Calculated properties

Task: estimate the harmonic transition-state theory on rev-vdW-DF2 result for the elementary step Ru(cyclo[CH<sub>2</sub>CHCHCHCHCH])(ads) → Ru(ads) + cyclo[CH<sub>2</sub>CHCHCHCHCH](ads) on Ru(10-15) at an O precoverage of 11.8 nm⁻² (A = 1.35 nm²) (remark: this method missed its lab check on clean surfaces' barriers; the layer rearranges into a higher form than its reference, and a lower one may exist; an adsorbed state may be short-lived; the barrier may be too high, as the path starts above the reactants' lowest state; the search may have missed a lower arrangement of the layer; a lower path may have been missed; only an estimate, as no saddle converged).
Answer: 300 °C reverse rate constant per site at unit coverages, log10(k/s⁻¹) 0.2